Pd3Ti2Zr (P4/mmm) by r²SCAN → plasma frequency 4.73 eV, rms Fermi velocity 4.17 ×10⁵ m/s, resistivity times mean free path 9.65 ×10⁻¹⁶ Ω m², lowest plasma frequency 4.60 eV, highest plasma frequency 4.98 eV, resistivity times mean free path along best axis 9.64 ×10⁻¹⁶ Ω m²
Ba4Bi4Sn (P42/nmc) by r2SCAN+rVV10 → plasma frequency 0.42 eV, rms Fermi velocity 1.94 ×10⁵ m/s, resistivity times mean free path 588 ×10⁻¹⁶ Ω m², lowest plasma frequency 0.26 eV, highest plasma frequency 0.48 eV, resistivity times mean free path along best axis 464 ×10⁻¹⁶ Ω m²
AlCu2GaPd2Ti2 (P-4m2) by r²SCAN → plasma frequency 3.23 eV, rms Fermi velocity 3.60 ×10⁵ m/s, resistivity times mean free path 17.8 ×10⁻¹⁶ Ω m², lowest plasma frequency 3.22 eV, highest plasma frequency 3.24 eV, resistivity times mean free path along best axis 17.6 ×10⁻¹⁶ Ω m²
AlNbPd (Cmcm) by r²SCAN → plasma frequency 5.55 eV, rms Fermi velocity 5.77 ×10⁵ m/s, resistivity times mean free path 10.1 ×10⁻¹⁶ Ω m², lowest plasma frequency 4.00 eV, highest plasma frequency 6.38 eV, resistivity times mean free path along best axis 7.80 ×10⁻¹⁶ Ω m²
AgLa3Pd (P-1) by r²SCAN → plasma frequency 2.27 eV, rms Fermi velocity 2.62 ×10⁵ m/s, resistivity times mean free path 26.6 ×10⁻¹⁶ Ω m², lowest plasma frequency 2.03 eV, highest plasma frequency 2.43 eV, resistivity times mean free path along best axis 23.4 ×10⁻¹⁶ Ω m²
Al2Cu5Zn (P4/mmm) by r²SCAN → plasma frequency 8.49 eV, rms Fermi velocity 12.4 ×10⁵ m/s, resistivity times mean free path 8.58 ×10⁻¹⁶ Ω m², lowest plasma frequency 8.10 eV, highest plasma frequency 8.67 eV, resistivity times mean free path along best axis 8.20 ×10⁻¹⁶ Ω m²
B2Co3Sc (P6/mmm) by r²SCAN → plasma frequency 3.06 eV, rms Fermi velocity 3.27 ×10⁵ m/s, resistivity times mean free path 18.8 ×10⁻¹⁶ Ω m², lowest plasma frequency 2.07 eV, highest plasma frequency 4.43 eV, resistivity times mean free path along best axis 9.67 ×10⁻¹⁶ Ω m²
Ti4Nb2In3C3 (C2/c) by r²SCAN → plasma frequency 2.49 eV, rms Fermi velocity 2.92 ×10⁵ m/s, resistivity times mean free path 25.4 ×10⁻¹⁶ Ω m², lowest plasma frequency 2.00 eV, highest plasma frequency 2.71 eV, resistivity times mean free path along best axis 21.6 ×10⁻¹⁶ Ω m²
Al3Ba3Rh2 (Pnma) by r²SCAN → plasma frequency 1.69 eV, rms Fermi velocity 2.49 ×10⁵ m/s, resistivity times mean free path 46.0 ×10⁻¹⁶ Ω m², lowest plasma frequency 1.14 eV, highest plasma frequency 2.04 eV, resistivity times mean free path along best axis 33.4 ×10⁻¹⁶ Ω m²
La5Cu3 (P4/mmm) by r²SCAN → plasma frequency 3.32 eV, rms Fermi velocity 3.54 ×10⁵ m/s, resistivity times mean free path 17.0 ×10⁻¹⁶ Ω m², lowest plasma frequency 0.90 eV, highest plasma frequency 4.02 eV, resistivity times mean free path along best axis 11.6 ×10⁻¹⁶ Ω m²
Ba2Ga5Pd (Cmcm) by r²SCAN → plasma frequency 2.87 eV, rms Fermi velocity 4.94 ×10⁵ m/s, resistivity times mean free path 31.8 ×10⁻¹⁶ Ω m², lowest plasma frequency 1.62 eV, highest plasma frequency 3.41 eV, resistivity times mean free path along best axis 24.0 ×10⁻¹⁶ Ω m²
Al3La12Y (P4/mmm) by r²SCAN → plasma frequency 2.82 eV, rms Fermi velocity 2.82 ×10⁵ m/s, resistivity times mean free path 19.2 ×10⁻¹⁶ Ω m², lowest plasma frequency 2.51 eV, highest plasma frequency 2.96 eV, resistivity times mean free path along best axis 17.5 ×10⁻¹⁶ Ω m²
Ge4InIrY4 (C2/m) by r²SCAN → plasma frequency 1.71 eV, rms Fermi velocity 3.02 ×10⁵ m/s, resistivity times mean free path 55.1 ×10⁻¹⁶ Ω m², lowest plasma frequency 1.22 eV, highest plasma frequency 2.24 eV, resistivity times mean free path along best axis 35.1 ×10⁻¹⁶ Ω m²
AuBa2Pt2 (C2/c) by r²SCAN → plasma frequency 2.44 eV, rms Fermi velocity 4.65 ×10⁵ m/s, resistivity times mean free path 41.7 ×10⁻¹⁶ Ω m², lowest plasma frequency 1.78 eV, highest plasma frequency 3.23 eV, resistivity times mean free path along best axis 26.9 ×10⁻¹⁶ Ω m²
CaPd4CuSn2 (R-3m) by r²SCAN → plasma frequency 5.89 eV, rms Fermi velocity 7.76 ×10⁵ m/s, resistivity times mean free path 11.4 ×10⁻¹⁶ Ω m², lowest plasma frequency 4.66 eV, highest plasma frequency 6.41 eV, resistivity times mean free path along best axis 9.83 ×10⁻¹⁶ Ω m²
AgCdCr4Se8 (F-43m) by r²SCAN → plasma frequency 1.72 eV, rms Fermi velocity 2.70 ×10⁵ m/s, resistivity times mean free path 46.5 ×10⁻¹⁶ Ω m², spin polarisation of current 51 %
Pd5SiZr (P4/mmm) by r²SCAN → plasma frequency 2.93 eV, rms Fermi velocity 4.64 ×10⁵ m/s, resistivity times mean free path 33.7 ×10⁻¹⁶ Ω m², lowest plasma frequency 2.76 eV, highest plasma frequency 3.01 eV, resistivity times mean free path along best axis 32.2 ×10⁻¹⁶ Ω m²
As2PtSe3Y6 (C2/m) by r²SCAN → plasma frequency 2.49 eV, rms Fermi velocity 3.48 ×10⁵ m/s, resistivity times mean free path 30.4 ×10⁻¹⁶ Ω m², lowest plasma frequency 1.84 eV, highest plasma frequency 2.80 eV, resistivity times mean free path along best axis 25.8 ×10⁻¹⁶ Ω m²
Zr3Fe2Cu2P4 (P-3m1) by r²SCAN → plasma frequency 2.03 eV, rms Fermi velocity 2.54 ×10⁵ m/s, resistivity times mean free path 33.5 ×10⁻¹⁶ Ω m², lowest plasma frequency 1.96 eV, highest plasma frequency 2.15 eV, resistivity times mean free path along best axis 29.0 ×10⁻¹⁶ Ω m²
Ba3In4Ni4 (I-43m) by r²SCAN → plasma frequency 2.87 eV, rms Fermi velocity 3.38 ×10⁵ m/s, resistivity times mean free path 21.4 ×10⁻¹⁶ Ω m²
C5Ca4Rh3 (C2/m) by r²SCAN → plasma frequency 2.15 eV, rms Fermi velocity 3.34 ×10⁵ m/s, resistivity times mean free path 39.5 ×10⁻¹⁶ Ω m², lowest plasma frequency 0.40 eV, highest plasma frequency 3.38 eV, resistivity times mean free path along best axis 17.4 ×10⁻¹⁶ Ω m²
Pt8TiZn2 (C2/m) by r²SCAN → plasma frequency 3.02 eV, rms Fermi velocity 2.35 ×10⁵ m/s, resistivity times mean free path 14.8 ×10⁻¹⁶ Ω m², lowest plasma frequency 2.92 eV, highest plasma frequency 3.14 eV, resistivity times mean free path along best axis 13.8 ×10⁻¹⁶ Ω m²
Ag3BaSn2 (C2/m) by r²SCAN → plasma frequency 3.60 eV, rms Fermi velocity 5.02 ×10⁵ m/s, resistivity times mean free path 20.8 ×10⁻¹⁶ Ω m², lowest plasma frequency 2.45 eV, highest plasma frequency 4.87 eV, resistivity times mean free path along best axis 12.2 ×10⁻¹⁶ Ω m²
In2LaMg3 (Immm) by r²SCAN → plasma frequency 2.17 eV, rms Fermi velocity 4.62 ×10⁵ m/s, resistivity times mean free path 51.3 ×10⁻¹⁶ Ω m², lowest plasma frequency 2.01 eV, highest plasma frequency 2.30 eV, resistivity times mean free path along best axis 47.8 ×10⁻¹⁶ Ω m²
Au2MgSnSr (I-4m2) by r²SCAN → plasma frequency 4.86 eV, rms Fermi velocity 6.25 ×10⁵ m/s, resistivity times mean free path 14.7 ×10⁻¹⁶ Ω m², lowest plasma frequency 4.83 eV, highest plasma frequency 4.87 eV, resistivity times mean free path along best axis 13.8 ×10⁻¹⁶ Ω m²
Al3Ba2Ga4Zn (P-4m2) by r²SCAN → plasma frequency 3.89 eV, rms Fermi velocity 6.85 ×10⁵ m/s, resistivity times mean free path 24.1 ×10⁻¹⁶ Ω m², lowest plasma frequency 2.83 eV, highest plasma frequency 4.32 eV, resistivity times mean free path along best axis 20.5 ×10⁻¹⁶ Ω m²
Ni5SZn (P4/mmm) by r²SCAN → plasma frequency 2.55 eV, rms Fermi velocity 3.42 ×10⁵ m/s, resistivity times mean free path 28.4 ×10⁻¹⁶ Ω m², lowest plasma frequency 2.34 eV, highest plasma frequency 2.92 eV, resistivity times mean free path along best axis 22.3 ×10⁻¹⁶ Ω m²
InRh5Ti4 (P4/mmm) by r²SCAN → plasma frequency 3.82 eV, rms Fermi velocity 2.89 ×10⁵ m/s, resistivity times mean free path 11.2 ×10⁻¹⁶ Ω m², lowest plasma frequency 3.35 eV, highest plasma frequency 4.62 eV, resistivity times mean free path along best axis 9.00 ×10⁻¹⁶ Ω m²
La5Ag2Zn (I4/mcm) by r²SCAN → plasma frequency 2.29 eV, rms Fermi velocity 2.21 ×10⁵ m/s, resistivity times mean free path 22.8 ×10⁻¹⁶ Ω m², lowest plasma frequency 2.22 eV, highest plasma frequency 2.42 eV, resistivity times mean free path along best axis 21.5 ×10⁻¹⁶ Ω m²
NiTa2Te5 (Cmcm) by r2SCAN+rVV10 → plasma frequency 1.02 eV, rms Fermi velocity 2.29 ×10⁵ m/s, resistivity times mean free path 127 ×10⁻¹⁶ Ω m², lowest plasma frequency 0.30 eV, highest plasma frequency 1.63 eV, resistivity times mean free path along best axis 54.2 ×10⁻¹⁶ Ω m²
ErBCO (Ba2Cu3ErO7) by r²SCAN → plasma frequency 2.19 eV, rms Fermi velocity 3.55 ×10⁵ m/s, resistivity times mean free path 38.6 ×10⁻¹⁶ Ω m², lowest plasma frequency 0.64 eV, highest plasma frequency 3.26 eV, resistivity times mean free path along best axis 18.7 ×10⁻¹⁶ Ω m²
Ti2TaNb (Cmcm) by r²SCAN → plasma frequency 5.73 eV, rms Fermi velocity 4.25 ×10⁵ m/s, resistivity times mean free path 6.77 ×10⁻¹⁶ Ω m², lowest plasma frequency 5.28 eV, highest plasma frequency 5.97 eV, resistivity times mean free path along best axis 6.22 ×10⁻¹⁶ Ω m²